When ordered Na₀.₂₅Rb₀.₇₅H (space group Pmmm, no. 47) is calculated with DFT (LDA), the lowest optical phonon at the zone centre (negative if imaginary) is -245.4 cm⁻¹. We ran MACE-MPA-0 (machine-learned potential) on Li₂ScSbS₄ (space group C2/m, no. 12) and found that its lowest optical phonon at the zone centre (negative if imaginary) is 75.60 cm⁻¹.